First-principles data

compound, space group, theory, formation energy [eV per atom]
Ga2Se, P-3m1, r²SCAN+rVV10, -0.23
AgThNTe, P4/nmm, r2SCAN, -1.34
triclinic Ti₂VTeSe₄, "P1, no. 1", r²SCAN+rVV10, -1.16
NbMn2GaC2, P63/mmc, r2SCAN, -0.27
trigonal SnMo₂Se₅, "P312, no. 149", r²SCAN+rVV10, -0.65
monoclinic Fe₃Cu₅, "C2/m, no. 12", r2SCAN, 0.02
monoclinic Ca₂RuO₅, "P2₁/c, no. 14", r2SCAN, -2.21
monoclinic LaMnNi₂, "P2/c, no. 13", r2SCAN, -0.23